Calculated properties

Calculations on MoReB2 [I41md] with r²SCAN yield a ρ of 12.45 g cm⁻³, an energy relative to competing phases of 143 meV atom⁻¹, an atomisation energy per atom of 6.69 eV/atom and a N(E<sub>F</sub>) of 0.58 per eV per atom.